crystal & symmetry & system & functional & remark & result \\
\hline
monoclinic ordered PdTe0.5Se1.5 & Pc, monoclinic & - & rev-vdW-DF2 & - & shortest bond length from Te to its first coordination sphere 2.656 Å; longest Te–X distance (X = first-shell neighbor) 2.701 Å \\
tetragonal ordered Mo3Sn0.5Si0.5 & P4/mmm, tetragonal & - & PBEsol & - & minimum optical phonon frequency ω_min at the Γ point (imaginary modes negative) 37.78 cm^-1 \\
BiTaO4 & P2/c & on the lattice of InTaO4 & HSEsol & - & effective mass of electrons 0.84 m0 \\
Sc4TiTe3 & Pm-3m & - & PBEsol & without LO-TO splitting & highest optical phonon frequency at Γ 235 cm^-1 \\
orthorhombic ordered PbGe0.75Sn0.25 & Cmm2, orthorhombic & under biaxial strain of +3% in the (100) plane, other dimensions fixed & HSE06 & - & calculated band gap 0.0 eV \\
trigonal CuPbF6 & P-3, trigonal & - & N12 & doubtful: it includes the strain energy of another functional's geometry & E_f -1.8 eV atom⁻¹ \\
HfSn2S2Se4 & Cm & +0.8% uniaxial strain along [010] & rev-vdW-DF2 & - & volume per atom 25 A^3/atom \\
hexagonal NaNi2Ga & P63/mmc, hexagonal & - & r2SCAN & - & elastic constant C33 51.02 GPa; elastic constant C44 6.75 GPa; isotropic Poisson ratio (VRH) 0.281 \\
tetragonal ZrO2 & P42/nmc, tetragonal & shear strain of +2.25% between the [100] and [001] directions & PBEsol & - & ΔE vs. the undeformed cell 0.565 meV per atom; τ 0.734 GPa \\
cubic UNi4In & F-43m, cubic & uniaxially strained by +0.5% along [110] & PBEsol & - & volume per atom 14 A^3/atom \\
Hf2Co3Ni4 & C2/m & -2.4% biaxial strain in the (010) plane, other dimensions held & r2SCAN & - & near-Fermi-level density of states (DOS, window half-width ≈ 0.2 eV) 0.698 states/eV per atom; spin polarization near the Fermi level -31.30 %; maximum local spin moment 1.493 Bohr magnetons; ΔE vs. the undeformed cell 22.06 meV per atom; mean in-plane stress σ∥ (positive = tensile) -12.06 GPa \\
HfTaGe & I4/mmm & - & PBEsol & - & E_f -0.6 eV atom⁻¹ \\
triclinic C4H8N2O2Se & P-1, triclinic & (010) in-plane biaxial strain of -0.5% & HSE06+D3 & - & unit-cell edge length a 5.867 Å; cell parameter along the b axis 7.137 Å; cell length c 8.618 Å; D_calc 1.936 g/cm^3; mean NN distance 1.168 Å; shortest bond length from Se to its first coordination sphere 1.889 Å \\
Pt2Ni & P-3m1 & - & PBEsol & - & near-Fermi-level density of states (DOS, window half-width ≈ 0.2 eV) 1.565 states/eV per atom; average electron speed at the Fermi level 3.364 10⁵ m/s; spin polarization near the Fermi level -44.12 %; maximum local spin moment 0.814 Bohr magnetons \\
monoclinic Mg2Ti3O8 & C2/m, monoclinic & - & SevenNet-l3i5 (machine-learned potential) & - & volume per atom 11 A^3/atom \\
orthorhombic Mg3CuO4 & Cmmm, orthorhombic & - & MACE-MPA-0 (machine-learned potential) & - & volume per atom 10 A^3/atom \\